Calculated properties

compound  system  theory  remark  (+1/0) charge transition level above the a-InGaZnO4 VBM [eV]
missing O atom near the interface of amorphous SiO2 with amorphous InGaZnO4, atomistic model 2  a-SiO2 side, 2.9 Å from interface 1, site with 2 Si nearest neighbors  HISS  one site in one model; a metastable level in HSE06; the defect moves or rebonds away from this site; includes a wider rearrangement of the stack; the carrier is trapped on other atoms nearby; not converged with the cell's size; the same calculation in HSE06 missed its lab check  2.44